DFT results

Within r²SCAN, an O atom (bonded to 1 In, 2 Ga and 1 Zn; 3.62 Å from the defect) at interstitial H (charge +1; as a hydroxyl; nearest metals Ga at 2.3 Å, Zn at 2.6 Å, In at 2.8 Å, In at 2.9 Å and In at 3.0 Å) in amorphous-phase InGaZnO4 (remark: not checked against measurements; a learned potential made the glass; includes a lasting rearrangement of the glass; without the cell's charged background, about 0.2 eV higher per unit of positive charge; with the core hole its sign may differ) is found to have an initial-state O 1s binding-energy shift (relative to its element's mean in the defect-free film) of 0.82 eV and an initial-state O 1s binding-energy shift (relative to the same atom without the defect) of 0.37 eV.